| crystal | symmetry | system | functional | result |
|---|---|---|---|---|
| ZrTi2Fe2Cu | #107 | - | GGA-PBEsol | reflectance at 589 nm 55.98 %; optical constant n at 589 nm 3.636; extinction coefficient at 589 nm 3.398; optical constant n at 193 nm 0.922; extinction coefficient at 193 nm 2.412 |
| VSnSSe3 | #6 | two-dimensional (2D) nanosheet, 2L | r²SCAN+D3(BJ) | average DOS within approximately ±0.2 eV of the Fermi level 0.341 states/eV per atom |